Computed values

Formula; Symmetry; System; Theory; Result
BeAg2SiTe4; I-4; -; DFT-r2SCAN; theoretical band-gap energy 1.3 eV
RbHgBiBr6; P312; (11-20) surface, 3.7 Å film; DFT-PBEsol; theoretical band-gap energy 2.9 eV
tetragonal intermetallic Co4PtNi15; P4/mmm, #123; -; rMS-RPBEl; "density of states within about 0.4 eV of the Fermi energy 1.034 states/eV per atom; spin polarisation in the vicinity of the Fermi level -67.05 %; highest spin moment of any atom 1.926 Bohr magnetons"
tetragonal Rb2NaLaF6 (rubidium sodium lanthanum fluoride); I4/m, #87; -; HISS; electron band mass 0.52 m0